When Pd at the coincidence interface of Cu(111) with Si-terminated 3C-SiC(111) (substituting on the most open Cu site, one solute atom per 0.72 nm², matched at 13:9 surface cells, rotated by 13.9°, SiC strained by -1.4% and -1.4%) is calculated with r²SCAN (remark: not checked against measurements; an idealized interface, with no sites tried inside the SiC), the energy change on moving the solute from a substitutional site in bulk Cu to the segregation site is -0.20 eV.

When Mo-vacancy-assisted migration of Mo-site Ge in Mo (Im-3m) (path: the lowest for long-range travel) is calculated with RPBE, the migration energy barrier is 1.41 eV.

We ran PBEsol (partly with r2SCAN force constants) + T-matrix and Boltzmann transport on interstitial Al in cubic diamond (C) (+2 charge state with 1 unpaired e⁻, excluding scattering by free carriers) (remark: the same calculation in r2SCAN missed its lab check on dopants that give free carriers; leaves out scattering by the defect's spin or reorientation; rough, as it's largely extrapolated to long waves; from a small supercell, whose images affect the defect strongly) and found that its κ_ph (T = 300 K, n_def = 1 × 10²¹ cm⁻³) is 204 W/m·K.

When interstitial H in ZnGaInO4 (P2/m) (+1 charge state, Ga and Zn arranged in ordered rows) is calculated with r²SCAN (remark: such values missed their lab check), the O 1s initial-state CLS (binding-energy scale, perfect-crystal reference) of one atom at a distance of 1.0 Å from the defect centre is 1.72 eV, the initial-state O 1s BE shift vs. the perfect crystal (avg. of 2 atoms, 2.1 Å from defect center) is 0.33 eV, the O 1s initial-state CLS (binding-energy scale, perfect-crystal reference) of one atom at a distance of 2.2 Å from the defect centre is 0.26 eV, the initial-state O 1s BE shift vs. the perfect crystal (avg. of 2 atoms, 3.5 Å from defect center) is 0.35 eV, the initial-state O 1s core-level binding-energy shift relative to the perfect crystal, averaged over 4 atoms 3.6 Å from the defect center (3rd highest value among 3 site types at that distance) is 0.39 eV and the initial-state O 1s BE shift vs. pristine bulk (2-atom average, 3.6 Å from defect center, 2nd highest value of 3 site types there) is 0.65 eV.

We ran r²SCAN on polar orthorhombic (Pca21) Hf0.5Zr0.5O2 with Ca on 3.12% of the cation sites and compensating vacancies on 1.56% of the O sites (ε_biax = -2%, (111) film, one Zr16Hf15CaO63 SQS, monodomain, axes: 1 long, 3 along P (P = 0 in fluorite)) (remark: not checked against measurements) and found that its e33 is -1.61 C m⁻², its e31 is -1.11 C m⁻², its e32 is -1.72 C m⁻², its e15 is -0.14 C m⁻² and its e24 is 0.69 C m⁻².

When the oxidative addition reaction Pt(CH3)2 + CH3OH → PtH(CH3O)(CH3)2 in the gas phase is calculated with CCSD(T)//ωB97X-D3(BJ) (remark: the same calculation in ωB97M-V missed its lab check on transition metals' reaction enthalpies), the enthalpy change from reactants to products at 298 K is -11.3 kJ mol⁻¹.

We ran r2SCAN+rVV10 on the band of the antisymmetric deformation of NH3 bonded to Ga (mixed with the scissor of NH2 bonded to Ga; 6 modes per cell) on GaN(0001), with NH2 on three in four of the top Ga atoms and NH3 on the rest (1.0 nm² cell) (remark: the slab has an unscreened polarization field) and found that its min. harmonic freq. in the band is 1641 1/cm, its highest harmonic frequency in the band is 1682 1/cm, its ω_harm for an E-field along the surface normal is 1661 1/cm and its harmonic wavenumber ν̃ probed by an in-plane electric field is 1671 1/cm.

We ran r2SCAN+rVV10 on Cd adatom on free-standing monovacancy graphene (one C atom missing) (at its final position after adsorption) and found that its QTAIM charge of Cd is 0.41 e, its Hirshfeld moment on Cd is 0.67 μ_B, its net spin moment is 2 μ_B and its closest Cd–C distance is 2.31 Å.